Computed values

| crystal | symmetry | case | functional | result |
|---|---|---|---|---|
| LaAgOSe | P4/nmm | +2% uniaxial strain along [001] | PBEsol+D3 | E_strain 1.719 meV atom⁻¹; uniaxial stress σ (positive in tension) 1.498 GPa |
| Hg5SeTe4 | I-4m2 | - | Stillinger-Weber (force field) | c44 18.32 GPa; ν (Hill average) 0.346; longitudinal wave velocity of the polycrystalline aggregate 2.807 km/s; transverse sound velocity vt of the polycrystalline aggregate 1.361 km/s; elastic-constant Debye temperature TD 142.6 K |